First-principles data

- Y2Ru2GeSi (space group Pmn21): LAK density of states within about 0.4 eV of the Fermi energy 0.614 states/eV per atom